hexagonal Ga2Ta3Hf (P-6m2, no. 187) / DFT (r2SCAN) / modulus of elasticity in shear: 71 GPa / modulus of elasticity in tension: 188 GPa
monoclinic Cu5SnO10B2 (P21/c, no. 14) / r²SCAN+U / modulus of elasticity in shear: 54 GPa / modulus of elasticity in tension: 139 GPa
trigonal AlSiO3 (P-31m, no. 162) / DFT (r2SCAN) / modulus of elasticity in shear: 82 GPa / modulus of elasticity in tension: 208 GPa
cubic V2Y2O7 (Fd-3m, no. 227) / r²SCAN+U / modulus of elasticity in shear: 97 GPa / modulus of elasticity in tension: 253 GPa